Relaxed structures from a DFT study of ZrO2 (P21/c); baddeleyite structure, axes a < b < c, β = 99°, in tension along [010]

They can include metastable forms, forms that only their symmetry keeps from distorting, and reference structures, such as a clean host or a free molecule. Many lattices were held, and may come from another functional.

The crystal (ZrO2), relaxed in r2SCAN with its tensile strain held at 1% and its other strains free:
{"group": "P2_1/c", "cell": {"a": 5.131, "b": 5.278, "c": 5.302, "beta": 99.21}, "sites": [["O", "4e", 0.0723, 0.16, 0.8386], ["O", "4e", 0.449, 0.7416, 0.9789], ["Zr", "4e", 0.2764, 0.0422, 0.2102]]}

The crystal (ZrO2), relaxed in r2SCAN with its tensile strain held at 2.5% and its other strains free:
{"group": "P2_1/c", "cell": {"a": 5.095, "b": 5.356, "c": 5.264, "beta": 98.95}, "sites": [["O", "4e", 0.0516, 0.2401, 0.0199], ["O", "4e", 0.4244, 0.6527, 0.1677], ["Zr", "4e", 0.2233, 0.5427, 0.7891]]}

The crystal (ZrO2), relaxed in r2SCAN with its tensile strain held at 5% and its other strains free:
{"group": "P2_1/c", "cell": {"a": 5.039, "b": 5.487, "c": 5.215, "beta": 98.61}, "sites": [["O", "4e", 0.0787, 0.1458, 0.8261], ["O", "4e", 0.4479, 0.738, 0.9805], ["Zr", "4e", 0.2771, 0.0443, 0.2125]]}

The crystal (ZrO2), relaxed in r2SCAN with its tensile strain held at 7.5% and its other strains free:
{"group": "P2_1/c", "cell": {"a": 4.985, "b": 5.617, "c": 5.18, "beta": 98.39}, "sites": [["O", "4e", 0.0808, 0.1412, 0.8224], ["O", "4e", 0.4477, 0.7353, 0.9794], ["Zr", "4e", 0.2775, 0.0467, 0.2143]]}

The crystal (ZrO2), relaxed in r2SCAN with its tensile strain held at 10% and its other strains free:
{"group": "P2_1/c", "cell": {"a": 4.939, "b": 5.748, "c": 5.168, "beta": 98.54}, "sites": [["O", "4e", 0.0815, 0.1386, 0.3223], ["O", "4e", 0.4486, 0.731, 0.4745], ["Zr", "4e", 0.2777, 0.052, 0.7168]]}

The crystal (ZrO2), relaxed in r2SCAN with its tensile strain held at 8.75% and its other strains free:
{"group": "P2_1/c", "cell": {"a": 4.962, "b": 5.683, "c": 5.173, "beta": 98.45}, "sites": [["O", "4e", 0.0813, 0.1397, 0.8221], ["O", "4e", 0.4481, 0.7332, 0.9771], ["Zr", "4e", 0.2776, 0.0492, 0.2155]]}

The crystal (ZrO2), relaxed in r2SCAN with its tensile strain held at 11.87% and its other strains free:
{"group": "P2_1/c", "cell": {"a": 4.937, "b": 5.846, "c": 5.222, "beta": 99.48}, "sites": [["O", "4e", 0.0448, 0.2239, 0.0399], ["O", "4e", 0.4242, 0.6424, 0.1705], ["Zr", "4e", 0.224, 0.5626, 0.7791]]}

The crystal (ZrO2), relaxed in r2SCAN with its tensile strain held at 11.25% and its other strains free:
{"group": "P2_1/c", "cell": {"a": 4.929, "b": 5.813, "c": 5.185, "beta": 98.91}, "sites": [["O", "4e", 0.0793, 0.1396, 0.8248], ["O", "4e", 0.4515, 0.7274, 0.9684], ["Zr", "4e", 0.2771, 0.0569, 0.2186]]}

The crystal (ZrO2), relaxed in r2SCAN with its tensile strain held at 11.56% and its other strains free:
{"group": "P2_1/c", "cell": {"a": 4.929, "b": 5.829, "c": 5.195, "beta": 99.08}, "sites": [["O", "4e", 0.0784, 0.1402, 0.8262], ["O", "4e", 0.4525, 0.7262, 0.9659], ["Zr", "4e", 0.2768, 0.0586, 0.2193]]}

The crystal (ZrO2), relaxed in PBEsol with its tensile strain held at 1% and its other strains free:
{"group": "P2_1/c", "cell": {"a": 5.105, "b": 5.264, "c": 5.27, "beta": 99.39}, "sites": [["O", "4e", 0.0729, 0.1577, 0.8365], ["O", "4e", 0.4481, 0.7413, 0.9802], ["Zr", "4e", 0.2774, 0.0433, 0.21]]}

The crystal (ZrO2), relaxed in PBEsol with its tensile strain held at 2.5% and its other strains free:
{"group": "P2_1/c", "cell": {"a": 5.068, "b": 5.343, "c": 5.233, "beta": 99.09}, "sites": [["O", "4e", 0.0761, 0.1511, 0.8307], ["O", "4e", 0.4473, 0.7399, 0.9811], ["Zr", "4e", 0.2776, 0.0437, 0.2108]]}

The crystal (ZrO2), relaxed in PBEsol with its tensile strain held at 5% and its other strains free:
{"group": "P2_1/c", "cell": {"a": 5.01, "b": 5.473, "c": 5.185, "beta": 98.69}, "sites": [["O", "4e", 0.0536, 0.2377, 0.5187], ["O", "4e", 0.4205, 0.6446, 0.6751], ["Zr", "4e", 0.222, 0.5451, 0.2875]]}

The crystal (ZrO2), relaxed in PBEsol with its tensile strain held at 7.5% and its other strains free:
{"group": "P2_1/c", "cell": {"a": 4.954, "b": 5.603, "c": 5.149, "beta": 98.43}, "sites": [["O", "4e", 0.0818, 0.1402, 0.8215], ["O", "4e", 0.4458, 0.7352, 0.9802], ["Zr", "4e", 0.2784, 0.0473, 0.2143]]}

The crystal (ZrO2), relaxed in PBEsol with its tensile strain held at 10% and its other strains free:
{"group": "P2_1/c", "cell": {"a": 4.905, "b": 5.734, "c": 5.135, "beta": 98.49}, "sites": [["O", "4e", 0.0827, 0.1378, 0.8213], ["O", "4e", 0.4464, 0.731, 0.9758], ["Zr", "4e", 0.2786, 0.0519, 0.2165]]}

The crystal (ZrO2), relaxed in PBEsol with its tensile strain held at 8.75% and its other strains free:
{"group": "P2_1/c", "cell": {"a": 4.929, "b": 5.668, "c": 5.14, "beta": 98.44}, "sites": [["O", "4e", 0.054, 0.2331, 0.5218], ["O", "4e", 0.4176, 0.6387, 0.6789], ["Zr", "4e", 0.2215, 0.5494, 0.2847]]}

The crystal (ZrO2), relaxed in PBEsol with its tensile strain held at 11.25% and its other strains free:
{"group": "P2_1/c", "cell": {"a": 4.891, "b": 5.799, "c": 5.146, "beta": 98.76}, "sites": [["O", "4e", 0.081, 0.1384, 0.8233], ["O", "4e", 0.4486, 0.7277, 0.9706], ["Zr", "4e", 0.2782, 0.0563, 0.2182]]}

The crystal (ZrO2), relaxed in PBEsol with its tensile strain held at 12.18% and its other strains free:
{"group": "P2_1/c", "cell": {"a": 4.888, "b": 5.847, "c": 5.174, "beta": 99.2}, "sites": [["O", "4e", 0.0484, 0.2241, 0.0364], ["O", "4e", 0.4215, 0.6402, 0.173], ["Zr", "4e", 0.2226, 0.5617, 0.78]]}

The crystal (ZrO2), relaxed in PBEsol with its tensile strain held at 11.6% and its other strains free:
{"group": "P2_1/c", "cell": {"a": 4.889, "b": 5.817, "c": 5.155, "beta": 98.9}, "sites": [["O", "4e", 0.0504, 0.2264, 0.5317], ["O", "4e", 0.4198, 0.6389, 0.6755], ["Zr", "4e", 0.222, 0.5582, 0.2812]]}

The crystal (ZrO2), relaxed in PBEsol with its tensile strain held at 11.87% and its other strains free:
{"group": "P2_1/c", "cell": {"a": 4.89, "b": 5.831, "c": 5.166, "beta": 99.09}, "sites": [["O", "4e", 0.0492, 0.2253, 0.5344], ["O", "4e", 0.421, 0.6398, 0.6741], ["Zr", "4e", 0.2225, 0.5599, 0.2805]]}

The crystal (ZrO2), relaxed in RPBE with its tensile strain held at 1% and its other strains free:
{"group": "P2_1/c", "cell": {"a": 5.211, "b": 5.323, "c": 5.412, "beta": 99.68}, "sites": [["O", "4e", 0.0646, 0.1732, 0.8502], ["O", "4e", 0.4527, 0.7423, 0.9721], ["Zr", "4e", 0.2751, 0.0459, 0.2112]]}

The crystal (ZrO2), relaxed in RPBE with its tensile strain held at 2.5% and its other strains free:
{"group": "P2_1/c", "cell": {"a": 5.183, "b": 5.402, "c": 5.383, "beta": 99.6}, "sites": [["O", "4e", 0.0474, 0.2407, 0.5272], ["O", "4e", 0.433, 0.6666, 0.655], ["Zr", "4e", 0.2244, 0.5472, 0.2883]]}

The crystal (ZrO2), relaxed in RPBE with its tensile strain held at 5% and its other strains free:
{"group": "P2_1/c", "cell": {"a": 5.14, "b": 5.534, "c": 5.35, "beta": 99.57}, "sites": [["O", "4e", 0.0462, 0.2375, 0.5284], ["O", "4e", 0.4313, 0.6597, 0.6603], ["Zr", "4e", 0.2241, 0.551, 0.2866]]}

The crystal (ZrO2), relaxed in RPBE with its tensile strain held at 3.75% and its other strains free:
{"group": "P2_1/c", "cell": {"a": 5.161, "b": 5.468, "c": 5.364, "beta": 99.57}, "sites": [["O", "4e", 0.0683, 0.1624, 0.3417], ["O", "4e", 0.453, 0.7391, 0.4725], ["Zr", "4e", 0.2758, 0.0489, 0.7125]]}

The crystal (ZrO2), relaxed in RPBE with its tensile strain held at 4.37% and its other strains free:
{"group": "P2_1/c", "cell": {"a": 5.151, "b": 5.501, "c": 5.357, "beta": 99.57}, "sites": [["O", "4e", 0.0685, 0.161, 0.3407], ["O", "4e", 0.4533, 0.7383, 0.4719], ["Zr", "4e", 0.2758, 0.0499, 0.713]]}

The crystal (ZrO2), relaxed in RPBE with its tensile strain held at 6.25% and its other strains free:
{"group": "P2_1/c", "cell": {"a": 5.126, "b": 5.6, "c": 5.349, "beta": 99.76}, "sites": [["O", "4e", 0.0684, 0.1583, 0.8397], ["O", "4e", 0.4554, 0.735, 0.9674], ["Zr", "4e", 0.2755, 0.0544, 0.2154]]}

The crystal (ZrO2), relaxed in RPBE with its tensile strain held at 6.88% and its other strains free:
{"group": "P2_1/c", "cell": {"a": 5.125, "b": 5.633, "c": 5.364, "beta": 100.04}, "sites": [["O", "4e", 0.0667, 0.1591, 0.8415], ["O", "4e", 0.4579, 0.7329, 0.9624], ["Zr", "4e", 0.2748, 0.0577, 0.2173]]}
